First-principles data

We ran PBE+D3(BJ) on In4Ga2Al2Sb3As5 (space group Amm2) and found that its formation energy is -0.18 eV per atom.

We ran DFT (PBE) on B1 ZnO(001) (12.8 Å thick layer) and found that its EA is 4.59 eV. Measurements on ZnO (P63mc) find an electron affinity of 4.2 eV (approximate).

We ran PET-OMat-S+D3(BJ) (machine-learned potential) on PtSnS₄ (space group C2/m, monoclinic) and found that its formation energy is -0.52 eV per atom.

When HfSn3O8 (space group Immm) is calculated with RPBE, the cell volume per atom is 13.2 A^3/atom.

When Ag₂As₂S₃Te₂Se (space group Cm, monoclinic) is calculated with DFT (PBEsol) (remark: doubtful: the cell and its end members may not have kept one structure), the Ag₂As₂S₃Te₃–Ag₂As₂S₃Se₃ mixing energy (Cm endmembers as reference) is 6.144 meV atom⁻¹.

We ran HSE06@PBE on ZnK₄P₂ (space group R3̄m, rhombohedral) and found that its calculated Eg^dir is 1.641 eV.

We ran GFN1-xTB (tight binding) on B₆N₃AsP₂ (space group P31m, trigonal) and found that its effective mass of electrons is 0.65 m_e.

When Al₂YLaO₆ (space group P4/mmm, tetragonal) is calculated with MACE-MPA-0 (machine-learned potential), the cell volume per atom is 10.7 A^3/atom.

We ran DFT (PBE) on WC-type VN (space group P6̄m2, hexagonal) and found that its unit-cell edge length a is 2.748 Å, its unit cell dimension c is 2.655 Å, its D_calc is 6.212 g cm⁻³, its mean distance to the closest neighbouring atom is 2.069 Å and its minimum interatomic distance is 2.069 Å. When VN (phase not stated) is measured, the density is 6.13 g/cm³ (cubic).

When the (11-20) surface of InGa2Al2Sb5 (space group R3m) (6.6 Å film) is calculated with DFT (PBEsol), the mean distance to the closest neighbouring atom is 2.674 Å, the slab thickness between the outermost nuclei is 5.224 Å and the minimum interatomic distance is 2.634 Å.

We ran DFT (PBEsol) on wurtzite SiC(101̄0) (H-passivated thin film, t = 5.3 Å) and found that its surface energy referenced to the bulk and molecular H₂ is 0.009 J/m².

We ran DFT (r2SCAN) on Mg₃CdS₃Se (space group R3m, rhombohedral) and found that its formation energy is -1.40 eV per atom.

When the (010) surface of TiW (space group Cmmm) (9.1 Å film) is calculated with DFT (PBE), the mean distance to the closest neighbouring atom is 2.682 Å, the slab thickness between the outermost nuclei is 6.851 Å and the minimum interatomic distance is 2.619 Å.

When Cd₂SeS (space group Cm, monoclinic) is calculated with PET-OMAD-S (machine-learned potential), the cell volume per atom is 26.4 A^3/atom.

We ran DFT (PBE) on a slab model of the (100) surface of TiSi (about 13 Å thick, with copper in place of the outermost silicon) and found that its total magnetic moment per atom is 0.10 μ_B/atom.

We ran PBE+D3(BJ) on GaIn₂N₂As(112̄0) (space group P3m1, trigonal) (5.4 Å thick layer) and found that its EA is 4.45 eV.

When the point defect Sn_Sb (next to 1 B) in In₃B₂AlSb₆ (space group P2, monoclinic) (substituted fraction x = 1/12) is calculated with vdW-DF-C09 (remark: doubtful: it includes the strain energy of another functional's geometry), the substitutional energy is 0.34 eV.

We ran DFT (PBE) on Si₁₃C₃ (space group Pm, monoclinic) and found that its density of states N(E) averaged over approximately EF ± 0.4 eV is 0.111 states/eV per atom.

When AlTi₄CN₂ (space group P3m1, trigonal) is calculated with LAK, the density of states N(E) averaged over approximately EF ± 0.4 eV is 0.346 states/eV per atom.

When a slab model of the (001) surface of TiO₂ (about 14 Å thick, with sulfur in place of the outermost oxygen) is calculated with hybrid DFT (HSE06), the calculated Eg^dir is 3.344 eV.

When WNb₂TaO₈(010) (space group Cmm2, orthorhombic) (3.5 Å thick layer) is calculated with DFT (PBE), the E_vac − EF is 4.90 eV.

We ran DFT (PBEsol) on a nanosheet of GaInSeTe and found that its average in-plane Young's modulus of the sheet is 50.50 N/m.

When the (001) surface of ZrTiO4 (space group P2/c) (12.7 Å film) is calculated with DFT (PBEsol), the VBM depth below vacuum is 6.12 eV.

When a neutral Zn vacancy in CdHgZnS3 (space group P3m1) (24-atom cell, from the pure elements) is calculated with PBE+D3, the energy of formation is 3.70 eV.

When GeSi5 (space group C2/m) is calculated with DFT (r2SCAN), the calculated E_gap is 0.56 eV.

When Y3Cu2 (space group P63/m) is calculated with MS2, the density of states N(E) averaged over approximately EF ± 0.4 eV is 1.063 states/eV per atom.

When hcp Ag(0001) (4.7 Å thick layer) is calculated with SCC-DFTB (tight binding), the density of states N(E) averaged over approximately EF ± 0.2 eV is 0.340 states/eV per atom.

When Na₂SeO₄ (space group Fddd, orthorhombic) is calculated with HSEsol, the calculated largest spacing between adjacent energy levels near the Fermi level is 5.488 eV and the calculated electronic gap between occupied and empty levels is 5.488 eV.

When the point defect Se_S in NaCl-type SrS (substituted fraction x = 1/27) is calculated with MACE-MPA-0 (machine-learned potential), the substitutional energy is 0.21 eV.

When the point defect V_N⁰ (next to 3 Al and 1 Ga) in Al₃GaIn₂N₆ (space group Cm, monoclinic) (supercell of 36 atoms) is calculated with DFT (r2SCAN) (remark: doubtful), the net spin magnetic moment per cell is 0.930 Bohr magnetons.

We ran DFT (PBE) on cubic spinel In₂ZnO₄ and found that its calculated E_gap is 1.16 eV.

When SnGeO₄(010) (space group Cmmm, orthorhombic) (13.1 Å thick layer) is calculated with DFT (r2SCAN), the calculated E_gap is 1.41 eV.